Compound & Case & Method & Remark & ¹⁷O quadrupolar coupling constant C_Q [MHz] & Asymmetry parameter η of the electric field gradient tensor \\
\hline
amorphous InGaZnO₄ & O atom (bonded to 2 In and 1 Ga; 3.22 Å from the defect) at an O vacancy (charge +2; the missing O was bonded to 2 In and 1 Ga; nearest metals In at 2.3 Å, Ga at 2.9 Å, In at 3.0 Å, Ga at 3.7 Å and Ga at 3.8 Å) & r²SCAN & such values missed their lab check; a learned potential made the glass & 5.62 & 0.58 \\